We ran PBEsol on Ta$_6$VCr$_2$Co$_3$ [Immm] and found that its formation energy from the elements is -0.09 eV/atom.
When AuTlBr4 [C2/m] is calculated with SCAN (remark: doubtful: it includes the strain energy of another functional's geometry), the formation energy from the elements is -0.62 eV/atom.